Computed values

Crystal	Space group	Case	Functional	Energy relative to the unstrained cell [meV/atom]	Uniaxial stress, positive in tension [GPa]
PbSeSnTe	P4mm	+3% [001] uniaxial strain	PET-MAD-S 1.6 (machine-learned potential)	4.951	1.469